Simulation summary

hybrid DFT (HSE06) run on Ca2Zn3In (Cm, #8), substitutional mercury on the indium site (Hg_In), sublattice concentration 1/4 finished: substitution energy = 0.0 eV
BEEF-vdW run on MgLa2MnC (P4/mmm, #123), substitutional nitrogen on the carbon site (N_C), sublattice concentration 1/6 (remark: doubtful: it includes the strain energy of another functional's geometry) finished: substitution energy = -1.8 eV
r2SCAN-L run on Ti2Ni3Si4 (P21/c), Hf substituting for Ti, 1 in 8 (remark: doubtful: it includes the strain energy of another functional's geometry) finished: substitution energy = -0.2 eV
DFT (LDA) run on Sn3PtS4Se4 (Pm, #6), substitutional antimony on the tin site (Sb_Sn) (next to 3 S and 3 Se), sublattice concentration 1/6 (remark: doubtful: it includes the strain energy of another functional's geometry) finished: substitution energy = 1.0 eV
SevenNet-l3i5+D3(BJ) (machine-learned potential) run on ScIn2GaN4 (Cm), Cd substituting for Sc, 1 in 4 finished: substitution energy = 5.0 eV
r2SCAN+D3(BJ) run on GaAl6P4As3 (Imm2, #44), substitutional carbon on the phosphorus site (C_P) (site 2 of 2), sublattice concentration 1/8 finished: substitution energy = 2.5 eV
DFT (r2SCAN) run on ZrPd2Cu (Pmmn), Hf substituting for Zr, 1 in 8 finished: substitution energy = 0.0 eV
DFT (r2SCAN) run on BaSi7P10 (P1, #1), substitutional germanium on the phosphorus site (Ge_P) (site 3 of 10), sublattice concentration 1/20 finished: substitution energy = 1.5 eV
PET-OMat-S (machine-learned potential) run on SrBiO2Br (P21/m, #11), substitutional antimony on the bismuth site (Sb_Bi), sublattice concentration 1/6 finished: substitution energy = -0.3 eV
DFT (r2SCAN) run on Cd3ZnSeTe3 (Pmm2, #25), substitutional aluminum on the cadmium site (Al_Cd) (next to 1 Se and 3 Te), sublattice concentration 1/12 (remark: doubtful) finished: substitution energy = 0.9 eV
DFT (r2SCAN) run on chromium gallium carbide MAX phase (P63/mmc, #194), substitutional yttrium on the chromium site (Y_Cr), sublattice concentration 1/16 (remark: doubtful) finished: substitution energy = -1.6 eV
r2SCAN+D3(BJ)-ATM run on BaSi4O9 (P-6c2, #188), substitutional zinc on the silicon site (Zn_Si) (6-fold site), sublattice concentration 1/8 finished: substitution energy = 8.7 eV
DFT (r2SCAN) run on Rb2PtH6 (Fm-3m, #225), substitutional cesium on the rubidium site (Cs_Rb), sublattice concentration 1/16 finished: substitution energy = 0.1 eV
optB86b-vdW run on Sr2Zn5Ge3 (Cmm2, #35), substitutional lithium on the zinc site (Li_Zn) (next to 1 Ge and 4 Zn), sublattice concentration 1/15 (remark: doubtful: it includes the strain energy of another functional's geometry) finished: substitution energy = 0.3 eV
BEEF-vdW run on SnSb3 (R-3m), Al substituting for Sb, 1 in 24 (remark: doubtful: it includes the strain energy of another functional's geometry) finished: substitution energy = 0.8 eV
SOGGA11 run on β-zinc molybdate, substitutional gold on the molybdenum site (Au_Mo), sublattice concentration 1/4 (remark: doubtful: it includes the strain energy of another functional's geometry) finished: substitution energy = 10.4 eV
MACE-MPA-0 (machine-learned potential) run on Ag9Al2Sn (P4/mmm, #123), substitutional iron on the aluminum site (Fe_Al), sublattice concentration 1/4 finished: substitution energy = 1.6 eV
DFT (LDA) run on CoAlSi (F-43m, #216), substitutional gallium on the cobalt site (Ga_Co), sublattice concentration 1/8 finished: substitution energy = 1.2 eV
DFT (r2SCAN) run on In10Sn4Bi (I4/m, #87), substitutional silver on the indium site (Ag_In) (8-fold site), sublattice concentration 1/20 finished: substitution energy = 0.2 eV
DFT (LDA) run on In2Te3 (Cm), As substituting for Te (3-fold site), 1 in 21 (remark: doubtful: it includes the strain energy of another functional's geometry) finished: substitution energy = 0.5 eV
SOGGA11 run on Mg4Ag3Ga (P4/mmm, #123), substitutional zinc on the silver site (Zn_Ag) (site 2 of 2), sublattice concentration 1/12 (remark: doubtful) finished: substitution energy = 0.4 eV
DFT (r2SCAN) run on Nb5Se4 (I4/m), Ca substituting for Nb (12-fold site), 1 in 15 finished: substitution energy = 1.3 eV
PET-OMat-S (machine-learned potential) run on Ba2MgPd4In3 (C222), Sr substituting for Ba, 1 in 6 finished: substitution energy = -0.1 eV
DFT (PBEsol) run on CoPd5 (R32), Ru substituting for Co, 1 in 4 finished: substitution energy = 0.6 eV
DFT (PBEsol) run on copper aluminum ditelluride (CuAlTe2) (I-42d, #122), substitutional niobium on the copper site (Nb_Cu), sublattice concentration 1/8 (remark: doubtful) finished: substitution energy = 3.1 eV
DFT (PBEsol) run on Sn7Ge2Si5 (Imm2), Ga substituting for Sn (site 6 of 7), 1 in 14 (remark: doubtful: it relaxed to a cell whose proportions differ from the given one's by over 8%) finished: substitution energy = -0.2 eV
PET-MAD-S 1.6 (machine-learned potential) run on A15 trimolybdenum silicide (Pm-3n, #223), substitutional aluminum on the molybdenum site (Al_Mo), sublattice concentration 1/24 finished: substitution energy = 0.5 eV
DFT (PBEsol) run on stannite-type Cu2HgSnTe4, substitutional manganese on the mercury site (Mn_Hg), sublattice concentration 1/4 finished: substitution energy = 0.5 eV
DFT (r2SCAN) run on antiperovskite Sc3InN (Pm-3m), Ge substituting for In, 1 in 7 finished: substitution energy = -0.1 eV
SevenNet-l3i5 (machine-learned potential) run on BaAuO2 (P63/mmc, #194), substitutional sulfur on the oxygen site (S_O), sublattice concentration 1/16 finished: substitution energy = 1.5 eV
hybrid DFT (HSE06) run on Nb3Se4 (P63/m, #176), substitutional phosphorus on the selenium site (P_Se) (6-fold site), sublattice concentration 1/24 finished: substitution energy = 0.2 eV
r2SCAN+rVV10 run on Nb4GeC2Sb (P-6m2), Ga substituting for Ge, 1 in 4 finished: substitution energy = 0.2 eV